Calculated properties

PET-MAD-S 1.6 (machine-learned potential) gives Ca2AgCuP2 (space group P-6m2) a volume per atom of 19.7 Å³/atom.